Q: What does PBEsol give for Se substituting for P (site 1 of 2) in BaSrCd4P4 (space group P-1) (1 in 12)?
A: The computed largest energy gap near the Fermi level is 0.682 eV and the computed highest occupied to lowest unoccupied eigenvalue gap is 0.000 eV.

Q: What does PBE give for the (10-10) surface of CoAl (space group R-3m) (3.9 Å film)?
A: The WF is 4.00 eV.

Task: estimate the PET-MAD-S 1.6 (machine-learned potential) result for the (110) facet of CsCl-type TlI (space group Pm-3m, #221) (14.9 Å thick).
Answer: γ_surf 0.15 J m-2

Task: estimate the SevenNet-0+D3(BJ) (machine-learned potential) result for Li4GeS2O2 (space group Cmcm).
Answer: formation energy from the elements -1.54 eV/atom

Q: What does PBEsol give for the (100) facet of intermetallic CaLi2 (space group I4/mmm, #139) (17.1 Å thick)?
A: The mean nearest-neighbour distance is 3.150 Å, the height difference between the highest and lowest nuclei in the film is 15.43 Å and the shortest interatomic distance d_min is 2.978 Å.

Q: What does PET-OMat-S (machine-learned potential) give for NiRuSi4 (nickel ruthenium silicide) (space group P4/mmm, #123)?
A: The volume per atom is 14.3 Å3/atom.

Task: estimate the PBEsol result for the (001) facet of rocksalt SnAs (17.2 Å thick).
Answer: γ_surf 0.45 J m-2

Task: estimate the PBE result for ordered Ge1.5Si1.5N4 (space group Cc, #9).
Answer: length of lattice vector a 8.023 Å, unit-cell parameter b 14.03 Å, cell parameter along the c axis 5.827 Å and β (conventional cell) 90.59 deg

Q: What does PBEsol give for monoclinic AlGaO3?
A: The crystallographic density D_x is 4.858 g cm⁻³, the mean nearest-neighbour distance is 1.847 Å, the length of lattice vector a is 12.02 Å, the unit-cell parameter b is 2.963 Å, the cell parameter along the c axis is 5.728 Å and the β (conventional cell) is 104.2 deg.

Q: What does PBEsol give for Li8I7Br (space group I4/mmm) (far pair)?
A: The shortest Br–Br distance is 5.867 Å.

Q: What does PBEsol give for a neutral Br interstitial in CsGeBr2I (space group Pm) (30-atom cell)?
A: The maximum displacement of a host atom from its unrelaxed position is 1.628 Å.

Task: estimate the PET-OMAD-S (machine-learned potential) result for zinc-blende SiGe (space group F-43m).
Answer: volume per atom 21.2 Å3/atom

Q: What does LDA give for ordered In0.5Al0.5As0.5Sb0.5 (space group P3m1, #156)?
A: The formation energy from the elements is -0.15 eV/atom.

Q: What does PET-MAD-S 1.6 (machine-learned potential) give for Ti3NbC2 (space group Imm2)?
A: The formation energy from the elements is -0.75 eV/atom.

Q: What does vdW-DF-cx give for the (11-20) facet of ordered InP0.8Sb0.2 (space group R3m, #160) (6.4 Å thick)?
A: The E_vac − E_CBM is 4.53 eV.

Q: What does r2SCAN+D3(BJ) give for the (100) facet of ordered ZnS0.8Te0.2 (space group I-4m2, #119) (7.8 Å thick)?
A: The ionization potential is 5.23 eV.

Task: estimate the LDA result for a neutral Ga vacancy in InGaO3 (space group R3c) (40-atom cell, from the pure elements) (remark: doubtful: it includes the strain energy of another functional's geometry).
Answer: defect formation energy 9.54 eV

Q: What does LDA give for a sulfur substitutional on phosphorus (S_P) in MgCdPI (space group P3m1, #156) (at a (0001) biaxial strain of -1% (ordered structure's axes), site fraction 1/9) (remark: doubtful: it includes the strain energy of another functional's geometry)?
A: The ΔE_sub is -0.56 eV.

Task: estimate the SevenNet-l3i5 (machine-learned potential) result for neutral interstitial oxygen (O_i) in Ga5ScN6 (gallium scandium nitride) (space group R3, #146) (24-atom supercell, elemental reference states).
Answer: defect formation energy 0.91 eV

Task: estimate the MACE-MPA-0+D3(BJ) (machine-learned potential) result for an aluminum substitutional on zinc (Al_Zn) in ordered Mg0.75Zn0.25O (space group P4/mmm, #123) (site fraction 1/4).
Answer: ΔE_sub -1.50 eV

Task: estimate the LDA result for Ag3Cr3Se2STe3 (space group Cm, #8).
Answer: formation energy from the elements -0.11 eV/atom

Task: estimate the PBEsol result for neutral antisite copper on the aluminum sublattice (Cu_Al) in intermetallic Cu2AlSn (space group P-6m2, #187) (32-atom supercell, elemental reference states) (remark: doubtful).
Answer: defect formation energy 1.26 eV

Task: estimate the rev-vdW-DF2 result for a 2D form of ZrSn2S6 (zirconium tin sulfide) (space group C2/m, #12) (2-layer stack).
Answer: cleaving energy 0.29 J m-2

Q: What does PBE+D3(BJ) give for a gallium substitutional on tin (Ga_Sn) in tetragonal BaSnF4 (site fraction 1/4)?
A: The net spin magnetization integrated over the cell is 1 Bohr magnetons and the largest local spin magnetic moment μ_spin is 0.137 Bohr magnetons.

Q: What does LDA give for the (110) facet of intermetallic Ni2MnIn (space group Fm-3m, #225) (8.6 Å thick)?
A: The γ_surf is 1.98 J m-2.

Task: estimate the PBEsol result for a neutral sulfur monovacancy (V_S) in a sheet of TaS2 (tantalum sulfide) (+4% in-plane biaxial strain, 36-atom supercell) (remark: doubtful: the moment doesn't fit the electron count, so bands are partly filled on this k-mesh).
Answer: net spin magnetization integrated over the cell 1.168 Bohr magnetons and largest local spin magnetic moment μ_spin 0.085 Bohr magnetons

Task: estimate the r2SCAN+D3(BJ) result for neutral antisite niobium on the molybdenum sublattice (Nb_Mo) in NbMoS2Se2 (space group P-6m2, #187) (24-atom supercell, elemental reference states).
Answer: defect formation energy -0.53 eV

Task: estimate the r2SCAN+rVV10 result for a 2D form of MoS2 (molybdenum sulfide).
Answer: E_vac − E_CBM 4.40 eV

Task: estimate the PBEsol result for Hg substituting for Au (next to 1 Au, 4 Cu and 5 In) in Au3CuIn2 (space group P4mm) (1 in 12).
Answer: N(E) within ~0.4 eV of E_F 0.300 states/eV per atom

Q: What does PBEsol give for ordered In0.5Al0.5N (space group Pmn2_1, #31) (remark: doubtful)?
A: The ε_s is 11.2.

Q: What does r²SCAN give for the (110) facet of KI (potassium iodide) (space group Pm-3m, #221) (15.4 Å thick)?
A: The ionization potential is 5.27 eV.
Experimentally, KI (Fm-3m) has an ionisation energy of 7.3 eV (photoemission threshold).

Q: What does r²SCAN give for the (0001) facet of hcp Cd (13.2 Å thick) (remark: doubtful: it includes the strain energy of another functional's geometry)?
A: The γ_surf is 0.23 J m-2.
As measured, Cd (phase not stated) has a mean surface energy of 0.675 J/m² (563 to 573 K).